Simulation summary

formula & symmetry & case & theory & remark & isotropic ¹³C hyperfine coupling a [MHz] & axial ¹³C hyperfine coupling b (A∥ = a + 2b) [MHz] & net spin on the atom (in its Voronoi cell) [electrons] \\
\hline
C & No. 227 & N$_\text{C}$–S$_\text{C}$, charge 0, spin 1/2, about Cs symmetry, nucleus: C with 3 C at 1.50 to 1.54 Å and 1 S at 1.68 Å, 1.68 Å from the atom with the most spin, mean of 2 alike & DD-PBE0 on HSE06 geometries & this charge is never the stable one & 58.8 & 3.22 & 0.042 \\
zinc-blende SiC & - & C$_\text{Si}$–H$_\text{i}$, 3C polytype, charge 0, spin 1/2, about C3v symmetry, nucleus: C with 3 C at 1.57 Å and 1 H at 1.65 Å, part of the defect and with the most spin & DD-PBE0 on HSE06 geometries & - & 71.3 & 47.4 & 0.405 \\